Na3SbS4 (space group Cmc21), ion: Na, by: vacancy, directions: 3
functional: r2SCAN (on a learned potential's structures, which DFT didn't relax again where its forces were small, with any size correction from that potential's own relaxations)
3D Na vacancy migration barrier: 0.04 eV